Calculated properties

- CuAu-I ordered GaInAs2 in P-4m2, at 1.5 GPa: DFT (r2SCAN) a-axis length 4.122 Å, c 5.878 Å, crystallographic density Dx 5.561 g cm⁻³, mean nearest-neighbour (NN) spacing 2.498 Å, average distance from the As site to its 4 nearest neighbors 2.533 Å
- h-BN, at 1 GPa: DFT (PBE) average electron effective mass 0.48 mₑ
- WMoS4 in P-6m2, +3% biaxial strain in the (0001) plane, other dimensions held: PBE+D3(BJ) wavenumber of the lowest-lying optical phonon at the Brillouin zone centre (negative if imaginary) 27.56 cm^-1
- Al₂NiTa in I4/mmm, No. 139, at 3 GPa: DFT (r2SCAN) DOS within ~0.2 eV of EF 0.742 states/eV per atom, average electron speed at the Fermi level 2.878 10⁵ m/s